Relaxed structures from a DFT study of the aqueous cleavage of the Si-N bond of SiF3-N(SiH3)2 (a cluster model of silicon nitride) by H3PO4; no further explicit waters

They can include metastable forms and fragments. Learned potentials proposed many of the starting structures.

The reactants' complex (3 F, 9 H, 1 N, 4 O, 1 P and 3 Si atoms, singlet), relaxed in B3LYP-D4 in a continuum of water:
21
pbc="F F F"
F 2.013 1.782 0.936
Si 0.547 1.396 1.404
F -0.467 2.301 0.568
F 0.401 1.97 2.887
N 0.226 -0.249 1.365
Si -1.222 -0.881 2.174
Si 1.223 -1.473 0.566
O 0.837 0.784 -1.555
P -0.407 0.685 -2.534
O -0.282 -0.659 -3.347
O -1.591 0.384 -1.535
O -0.571 1.831 -3.44
H -0.877 -1.428 3.505
H -2.184 0.235 2.314
H -1.774 -1.959 1.322
H 2.558 -0.918 0.272
H 0.565 -1.967 -0.664
H 1.333 -2.607 1.517
H 1.66 1.115 -1.957
H -0.116 -1.468 -2.828
H -1.869 1.127 -0.97

The products' complex (3 F, 9 H, 1 N, 4 O, 1 P and 3 Si atoms, singlet), relaxed in B3LYP-D4 in a continuum of water:
21
pbc="F F F"
F -2.606 -0.009 -1.687
Si -2.581 -0.645 -0.241
F -3.955 -0.292 0.459
F -2.537 -2.216 -0.416
N 1.829 0.208 -0.371
Si 0.973 1.658 -1.107
Si 1.814 -1.367 -1.307
O -1.319 -0.081 0.559
P -0.789 -0.195 2.12
O 0.701 -0.276 2.007
O -1.238 1.217 2.72
O -1.576 -1.251 2.797
H 2.01 2.387 -1.859
H -0.064 1.102 -1.994
H 0.425 2.436 0.017
H 2.68 -2.297 -0.561
H 0.403 -1.789 -1.335
H 2.331 -1.049 -2.652
H 2.804 0.471 -0.161
H 1.399 0.016 0.597
H -0.704 1.971 2.415

An intermediate (3 F, 9 H, 1 N, 4 O, 1 P and 3 Si atoms, singlet), relaxed in B3LYP-D4 in a continuum of water:
21
pbc="F F F"
F -0.462 -0.737 -2.822
Si 0.116 -0.091 -1.39
F 1.626 0.002 -1.982
F -0.784 1.261 -1.612
N -0.418 -1.403 -0.414
Si 0.039 -1.568 1.274
Si -1.443 -2.621 -1.166
O -0.524 2.858 0.745
P 0.857 2.128 0.743
O 1.928 2.948 -0.033
O 1.327 2.124 2.224
O 0.798 0.756 0.142
H 1.507 -1.522 1.463
H -0.601 -0.554 2.147
H -0.427 -2.903 1.72
H -2.632 -2.017 -1.811
H -1.925 -3.518 -0.088
H -0.712 -3.45 -2.154
H -1.061 2.737 -0.064
H 2.035 3.89 0.201
H 0.755 1.679 2.878

An intermediate (3 F, 9 H, 1 N, 4 O, 1 P and 3 Si atoms, singlet), relaxed in B3LYP-D4 in a continuum of water:
21
pbc="F F F"
F -1.93 -1.366 -0.431
Si -0.424 -0.994 -0.893
F 0.546 -2.202 -1.35
F -0.913 -0.708 -2.459
N 0.163 -1.305 0.949
Si -1.031 -0.73 2.212
Si 1.848 -0.672 1.28
O 0.417 1.717 -2.943
P 0.141 1.953 -1.406
O -1.387 2.327 -1.238
O 1.107 2.909 -0.852
O 0.17 0.553 -0.696
H -1.563 0.561 1.743
H -2.063 -1.77 2.362
H -0.255 -0.562 3.46
H 2.399 -1.538 2.342
H 1.693 0.715 1.754
H 2.639 -0.768 0.041
H -0.12 1.007 -3.346
H -1.646 3.203 -1.578
H 0.21 -2.331 1.049
